Calculated properties

| Formula | Symmetry | Theory | Result |
|---|---|---|---|
| monoclinic Cs₂RbGe₂Br₇ | C2/m, no. 12 | r2SCAN+rVV10 shifted to the HSE06 gap | index of refraction at 589 nm for light polarized perpendicular to the ab-plane 2.28; index of refraction along a at a wavelength of 589 nm 2.46; RI at 589 nm (along b) 2.50 |
| monoclinic Ti₂Pt₄Cu₃ | C2/m, no. 12 | DFT-r2SCAN | imaginary part of the interband dielectric function at 3 eV 23; imaginary part of the interband dielectric function at 5 eV 6.8 |
| tetragonal YFeCoB₂ | I4̄m2, no. 119 | DFT-r2SCAN | N_4d(E_F) of Y in states/(eV·Y atom) 0.19; N_3d(E_F) of Fe in states/(eV·Fe atom) 0.44; N_3d(E_F) of Co in states/(eV·Co atom) 0.27; N_2p(E_F) of B in states/(eV·B atom) 0.083 |
| Cs3KZn2F9 | P-3m1 | DFT-r2SCAN | closest Zn–F contact distance 1.94 Å; closest K–F contact distance 2.54 Å; closest Cs–F contact distance 3.01 Å |
| rhombohedral Ga₂Sn₃ | R3̄c, no. 167 | DFT-r2SCAN | hyperbolic bandwidth 0.00 eV; absorptive part ε_2 of the interband dielectric function averaged from 800 to 2500 nm 97 |
| monoclinic Y₄W₂Si₃C₃ | C2/c, no. 15 | DFT-r2SCAN | Fermi-level DOS including spin-orbit effects 0.35 per eV per atom; cohesive energy E_c including the spin-orbit interaction 6.23 eV atom⁻¹ |
| tetragonal Ba2YCu3O6 | P4/mmm | DFT-r2SCAN | mean Bader charge on barium atoms 1.53 e; mean Bader charge on yttrium atoms 2.23 e; mean Bader charge on copper atoms 0.85 e; mean Bader charge on oxygen atoms -1.31 e |
| hexagonal La₂Al | P6̄2m, no. 189 | DFT-r2SCAN | closest La–Al contact distance 3.16 Å |
| tetragonal UNI | P4/nmm, no. 129 | r2SCAN+rVV10 | volumetric mass density 8.74 g/cm^3 |
| triclinic Ca₂MnV₂O₈·2H₂O | P1̄, no. 2 | r2SCAN+U | main component V_zz of the EFG tensor at Ca 2.05 ×10²¹ V/m²; (V_xx − V_yy)/V_zz at the Ca site 0.88; Ca quadrupolar coupling constant C_Q (absolute value) 2.02 MHz; highest ν_NQR(Ca) 0.397 MHz; main component V_zz of the EFG tensor at Mn -3.26 ×10²¹ V/m²; (V_xx − V_yy)/V_zz at the Mn site 0.47 |
| triclinic K₂VSeS₂ | P1̄, no. 2 | r2SCAN+rVV10 shifted to the HSE06 gap | index of refraction at 589 nm along a principal axis tilted 6° from a 2.15; principal refractive index at 589 nm approximately along b* 2.39; refractive index n for 589 nm light polarised almost normal to the a–b plane 2.80 |
| rhombohedral In₄Sn₂Bi | R3̄m, no. 166 | DFT-r2SCAN | volumetric mass density 7.77 g/cm^3 |
| monoclinic Ca₂V₂O₇ | C2/m, no. 12 | DFT-r2SCAN | elastic modulus c46 16.1 GPa |
| CuCr4Se8 | F-43m | DFT-r2SCAN | J_s 0.44 T; spin polarization at E_F 33 % |
| Cr9Ru4 | R-3m | DFT-r2SCAN | mean atoms-in-molecules (AIM) basin volume for Cr 10.7 Å³; mean atoms-in-molecules (AIM) basin volume for Ru 16.5 Å³ |
| hexagonal SrLaPd₄Sn₂ | P6̄m2, no. 187 | DFT-r2SCAN | closest Pd–Sn contact distance 2.72 Å; closest La–Pd contact distance 2.99 Å; closest Sr–Pd contact distance 3.18 Å |
| monoclinic CsTlZnCl₄ | P2₁/m, no. 11 | DFT-r2SCAN | r2SCAN E_g w/o SOC 4.25 eV |
| cubic CaLaCuAl | F4̄3m, no. 216 | DFT-r2SCAN | L* 80; a* (CIELAB colour) -4; CIE b* -3; CIELAB chroma C* 5 |
| hexagonal LaNi₃In₂ | P6̄2m, no. 189 | DFT-r2SCAN | number of electrons in occupied 5d states per La atom 2.3; occupied La 5d band centre relative to E_F -2.57 eV; number of electrons in occupied 4f states per La atom 0.2; occupied La 4f band centre relative to E_F -1.71 eV; number of electrons in occupied 3d states per Ni atom 8.9; occupied Ni 3d band centre relative to E_F -1.74 eV |
| trigonal BiTiRuO₆ | P312, no. 149 | DFT-r2SCAN | net magnetic moment μ 0.00 μ_B/atom |
| tetragonal Ba₄Sr₃Au | P4/mmm, no. 123 | DFT-r2SCAN | slope of ln(magnetic moment) vs. ln(volume) -0.35; bulk modulus under hydrostatic loading 13.3 GPa |
| orthorhombic YZnGa | Imm2, no. 44 | DFT-r2SCAN | closest Zn–Ga contact distance 2.51 Å; closest Y–Zn contact distance 3.10 Å |
| orthorhombic SrCa₄Pd | Immm, no. 71 | DFT-r2SCAN | plasma frequency 2.60 eV; rms electron group velocity at E_F 3.63 ×10⁵ m/s; ρλ 28.5 ×10⁻¹⁶ Ω m²; lowest plasma frequency ω_p 2.42 eV; largest principal value of ω_p 2.73 eV; product of bulk resistivity and mean free path (ρ_0λ) along the optimal axis 24.6 ×10⁻¹⁶ Ω m² |
| cubic Y₂Pd₆P | Fm3̄m, no. 225 | DFT-r2SCAN | main component V_zz of the EFG tensor at Y 0.00 ×10²¹ V/m²; main component V_zz of the EFG tensor at P 0.00 ×10²¹ V/m² |